Calculations on La at the Zr position in zircon (ZrSiO4) (charge -1, atom: Zr with 8 O at 2.12 to 2.39 Å, 3.7 Å from the defect) with r2SCAN ΔSCF (remark: such values missed their lab check, which had only other elements) yield a Zr 3d core-level binding energy shift from the defect-free crystal of -0.28 eV, a Zr 3d initial-state CLS vs. defect-free bulk of -0.29 eV and a final-state term of the Zr 3d CLS (referenced to the defect-free bulk) of 0.01 eV.

Calculations on a normal Si-Si bond with 2 extra F atoms near the interface of SiO2 on the (001) face of Si0.5Ge0.5 strained to Si (at a depth of 1.6 Å in the Si0.5Ge0.5 from interface 1) with TASK (remark: one site in one model; one charge is only metastable; its depth differs with its charge; the same calculation in HSE06 missed its lab check) yield a thermodynamic charge-state transition energy (+2/0) from the valence band top of Si0.5Ge0.5 of -0.95 eV and a thermodynamic charge-state transition energy (+1/0) from the valence band top of Si0.5Ge0.5 of -1.15 eV.

Calculations on an ordered alloy with Y on 1 of 16 Mo sites in Mo (Im-3m) (neutral Mo15Y cell of symmetry Pm-3m, in tension along [100], other stresses relaxed) with RPBE yield a true stress in tension at 15% strain of 21.5 GPa and a true stress in tension at 17.5% strain of 20.2 GPa.

With HSE06, we obtain for C on Al's site next to Mg on Al's site in α-Al2O3 (R-3c) (charge +1, spin 1/2, about C1 symmetry, nucleus: O with 4 Al at 1.87 to 2.02 Å, 2.49 Å from the atom with the most spin) an isotropic hyperfine interaction with the oxygen-17 nucleus of -18.1 MHz, an anisotropic ¹⁷O hyperfine coupling constant b (A∥ = a + 2b) of -18.8 MHz, a ¹⁷O C_Q of 0.93 MHz, an EFG asymmetry parameter η of 0.88, a spin-up minus spin-down electron count in the atom's Voronoi cell of 0.105 electrons and a s-projected spin magnetization within the atom's PAW sphere of 0.003 electrons.

With HSE06, we obtain for substitutional Au_Si near the interface of Si4O5N2 with an Si(001) substrate (3.4 Å from interface 1 on the Si side) (remark: one site in one model; one charge is only metastable) an ε(-1/-2) − E_VBM, Si of 1.26 eV.

With HSE06, we obtain for F on O's site next to Nb on Zr's site in monoclinic ZrO2 (P21/c) (charge +1, spin 1/2, on the O site with 3 Zr at a mean 2.09 Å, about C1 symmetry, nucleus: Zr with 7 O at 2.05 to 2.29 Å, 3.37 Å from the atom with the most spin) a spin-up minus spin-down electron count in the atom's Voronoi cell of 0.002 electrons, a s-projected spin magnetization within the atom's PAW sphere of 0.001 electrons and a d-projected spin magnetization within the atom's PAW sphere of 0.001 electrons.

With r2SCAN+rVV10//rev-vdW-DF2, we obtain for Co(acac)2 adsorbed on Co/Si-terminated CoSi(100) precovered with 3.8 I per nm² (1.56 nm² cell, acac: acetylacetonate) (remark: the same calculation in rev-vdW-DF2 missed its lab check on clean surfaces; the energy of spin polarization is rev-vdW-DF2's; a pose with a barely broken bond is lower; an adsorbed state may be short-lived; the search may have missed a lower arrangement of the layer; the slab's lower magnetic state isn't used; may be bound too weakly, as this method favours another spin) an adsorption energy, with more negative values meaning stronger binding of -2.02 eV and a weakening of adsorption relative to the clean surface (positive if weaker) of 0.79 eV.

With r2SCAN+rVV10//rev-vdW-DF2, we obtain for SiFI2* dissociation to SiI2* and F* on Mo/Si-terminated t-MoSi2(110) (remark: not checked against measurements) a ΔE of reaction with adsorbates at infinite separation of 0.85 eV.

Calculations on the nearest metal to an H on metal at an O vacancy holding one H (charge -1; with two electrons trapped on metals) in amorphous oxide with a metal composition of In:Ga:Zn = 3:1:1 with HSE06 ΔSCF on r2SCAN geometries (remark: not checked against measurements; a learned potential made the glass; without the cell's charged background, about 0.2 eV higher per unit of positive charge; most sites may ionize in a larger cell; some sites include a lasting rearrangement of the glass; most sites are probably less stable than at charge +1) yield an avg. ΔBE(Ga 2p) (5 Ga sites, vs. mean Ga BE of the defect-free film) of -0.26 eV, a Ga 2p CLS (min. of 5 Ga sites, site BE minus average Ga BE in the defect-free film) of -0.68 eV, a ΔBE(Ga 2p) relative to the Ga mean in the defect-free film (max of 5 Ga sites) of 0.08 eV, an avg. ΔBE(In 3d) (11 In sites, vs. mean In BE of the defect-free film) of -0.05 eV, an In 3d CLS (min. of 11 In sites, site BE minus average In BE in the defect-free film) of -0.32 eV and a ΔBE(In 3d) relative to the In mean in the defect-free film (max of 11 In sites) of 0.30 eV.

Calculations on an F atom (bonded to 2 Zn of the surface) of the adsorbed product of the step WF6 → WF5* + F* on bare wurtzite ZnO(10-10) surface (adsorbate coverage of 0.75 per nm²) with r2SCAN+rVV10 (remark: the product may have lower forms) yield a length of the shortest bond from fluorine to surface zinc of 1.90 Å, a longest F–Zn(surf) bond length of 2.09 Å and a height along the surface normal, measured from the adsorbate-free slab's topmost heavy atom of 1.4 Å.

Calculations on Ga at the Ru position in RuAl (ruthenium aluminide) (Pm-3m) (rich limits from the elemental reference phases or the onset of spontaneous vacancy formation, neglecting secondary compound phases) with PBEsol on r2SCAN geometries (remark: not checked against measurements) yield a dissolution energy of Ga from bulk Ga (Ru-rich) of 0.40 eV and a dissolution energy of Ga from bulk Ga (Al-rich) of -0.85 eV.

Calculations on one HCl molecule in amorphous GeSe2 network with transition-state theory on r2SCAN on r2SCAN+rVV10 geometries (remark: not checked against measurements; a learned potential made the glass; may hold only below about 10^4 Pa; uncertain by an order of magnitude or more; a real film may be far more permeable; in some cells the gas only turns or shifts at the saddle, or the barrier is only a lower bound for its path, or a lower path may be missing, or the top is approximate, as no saddle converged, or one of the path's saddles is unconfirmed, so the barrier may be too low) yield a dilute-gas permeability at 25 °C (log10 of the value in mol/(m s Pa), median of 5 cells) of -28.6.

With r2SCAN, we obtain for an N vacancy complexed with H near the interface of coherently strained Al0.25Ga0.75N on GaN(0001) (1.6 Å into the Al0.25Ga0.75N from interface 2, the N face, (000-1), of GaN against Al0.25Ga0.75N) (remark: one site in one model; not checked against measurements) an E_b(H) at constant q = +1 (vs. free H atom, E_b > 0 means bound) of 1.52 eV, an E_b(H) at constant q = 0 (vs. free H atom, E_b > 0 means bound) of 2.51 eV and a hydrogen binding energy referenced to the isolated atom in the n-type limit (Fermi energy at the CBM of GaN, positive if favorable) of 2.41 eV.

Calculations on ZnO:Mn (16.7 cat%), layered hexagonal structure with the layers fixed flat (fully relaxed Zn40Mn8O48 supercell, one special quasi-random structure) with LDA (remark: not checked against measurements; a structure has almost no gap, so the k-mesh may be too coarse; sensitive to the k-mesh or electronic state) yield a relative energy with respect to the wurtzite phase of 106.7 meV per formula unit.

Calculations on BP:Cd (F-43m, [Cd] = 2.7×10²¹ cm⁻³, 6.25% of the B sublattice) (ordered doping, neutral -43m-symmetry centers, lattice parameters constrained to those of the undoped r2SCAN crystal) with r2SCAN (remark: not checked against measurements) yield a mean NN distance d_NN of Cd of 2.303 Å, a displacement Δr of Cd relative to the host lattice site of 0.00 Å and an average nearest-neighbor distance of the replaced atom in the undoped crystal of 1.964 Å.

With HSE06, we obtain for Cr on Ga's site in zinc-blende GaP (F-43m) (charge 0, spin 3/2, about C3v symmetry, nucleus: Cr with 4 P at 2.36 to 2.38 Å, part of the defect and with the most spin) (remark: transition-metal guests' couplings missed their lab check; the orbital term is left out, and may be large) a ⁵³Cr principal hyperfine coupling constant (smallest in magnitude) of 4.46 MHz, an intermediate-magnitude principal HFCC A_ii(⁵³Cr) of 17.7 MHz, a strongest principal component of the chromium-53 hyperfine interaction of 17.7 MHz and a core-polarisation term in a_iso(⁵³Cr) of 58.9 MHz.

With PW6B95-D3(BJ)//ωB97X-D3(BJ), we obtain for the metathesis reaction SiH(CH2CH3)(CH3)2 + Zn(C2H5)2 → SiH(CH2CH3)2(CH3) + Zn(C2H5)(CH3) in the gas phase (remark: not checked against measurements) a Δ_rH(298 K) of -9.7 kJ mol⁻¹.

Calculations on Mg on B's site next to interstitial H in BN (F-43m) (charge -1, spin 1/2, about C3v symmetry, nucleus: N with 4 B at 1.56 to 1.59 Å, 3.14 Å from the atom with the most spin, mean of 3 alike) with r2SCAN on HSE06 geometries (remark: this charge is never the stable one) yield a spin-up minus spin-down electron count in the atom's Voronoi cell of 0.003 electrons.

With DD-r2SCAN, we obtain for Zr on Si's site next to interstitial K in α-quartz SiO2 (P3221) (in its lowest form at each charge) (remark: depends on the cell's size; not checked against measurements) an algebraically smallest eigenvalue of P_ij, the elastic dipole tensor, in the +1 charge state with E_F at the valence-band edge (positive if the crystal expands) of 3.8 eV, a middle eigenvalue of the elastic dipole tensor, charge state +1, E_F at the valence band maximum (positive for lattice expansion) of 10.6 eV and a largest principal value of the elastic dipole tensor in charge state +1 with the Fermi level at the VBM (positive for lattice expansion) of 19.3 eV.

With LC-ωPBE-D3(BJ)/SMD//B3LYP-D4, we obtain for the aqueous oxidation of the Ge-H bond of Ge(GeH3)3-H (a cluster model of germanium) by H2SO5 (3 further explicit waters, etchant at 1 mol/L, its parts already together, one-step oxidation) (remark: this method missed its lab check; B3LYP-D4 and ωB97M-V disagree, so the saddle may be misplaced; ωB97M-V's barriers for Ge and SiGe are far above those from measured etch rates) an activation free energy at 25 °C (largest rise from the reactants or any earlier minimum) of 126.0 kJ mol⁻¹ and a common logarithm of the transition-state theory (TST) rate per bond per second with 1 molar pre-associated etchant at 25 °C of -9.3.

With rev-vdW-DF2, we obtain for Co/Si-terminated CoSi2(110) with one Si atom 3.8 Å below the surface replaced by Hf (remark: this method missed its lab check on pure metals) a reaction energy ΔE for host + Hf(s) → Hf-substituted host + Si(s) of 0.29 eV.

Calculations on an O atom (bonded to 3 In and 1 Ga; 3.10 Å from the defect) at an O vacancy with one H 3.0 Å away (charge +1; as H on metal; the missing O was bonded to 2 In and 2 Ga; the metals nearest to the vacant site are In at 2.2 Å, Ga at 2.4 Å, Ga at 2.4 Å, In at 2.8 Å and Ga at 3.4 Å) in amorphous oxide of In and Ga in the atomic ratio 1:1 with HSE06 on r2SCAN geometries (remark: such values missed their lab check; a learned potential made the glass) yield a ¹⁷O NMR quadrupolar coupling parameter C_Q of -3.11 MHz.

With transition-state theory with Eckart tunneling on CCSD(T)//ωB97X-D3(BJ), we obtain for the vapor-phase oxidative addition (OA) step IrCl(CO)3 + HI → IrHClI(CO)3 (remark: the same calculation in ωB97M-V missed its lab check on rates; may be far slower at low pressure; its basis overbinds saddles with such heavy atoms, so the barrier is probably too low) a log10 of the bimolecular rate constant in cm³/(molecule·s) at 100 °C (high-pressure limit) of -17.2, a log10 of the bimolecular rate constant in cm³/(molecule·s) at 200 °C (high-pressure limit) of -16.5, a log10 of the bimolecular rate constant in cm³/(molecule·s) at 300 °C (high-pressure limit) of -16.0 and a log10 of the bimolecular rate constant in cm³/(molecule·s) at 400 °C (high-pressure limit) of -15.7.

With optB88-vdW//rev-vdW-DF2, we obtain for the loss of one H atom from adsorbed CH2NH2 to the Pt(111) surface, leaving CH2NH* and H* (remark: the same calculation in rev-vdW-DF2 missed its lab check) an activation barrier relative to the adsorbed reactant of 1.30 eV.